Computed values

According to DFT-r2SCAN, CaIr₄Si₃ in P4/mmm has a density of 11.69 g/cm3, a decomposition energy (negative if stable) of 37 meV atom⁻¹, a crystal binding energy relative to isolated atoms of 6.41 eV per atom and a density of states at the Fermi level of 0.33 per eV per atom.
According to DFT-r2SCAN, Hf₂NiN in Cmcm has a density of 12.79 g/cm3, a decomposition energy (negative if stable) of 91 meV atom⁻¹, a crystal binding energy relative to isolated atoms of 6.67 eV per atom and a density of states at the Fermi level of 0.52 per eV per atom.
According to r2SCAN+rVV10, Cu2CdSnSe2S2 in C2 has a density of 5.36 g/cm3, a decomposition energy (negative if stable) of 18 meV atom⁻¹ and a crystal binding energy relative to isolated atoms of 3.56 eV per atom.
According to DFT-r2SCAN, Sr3Ga2O6 in R-3 has a density of 4.64 g/cm3, a decomposition energy (negative if stable) of 45 meV atom⁻¹ and a crystal binding energy relative to isolated atoms of 5.18 eV per atom.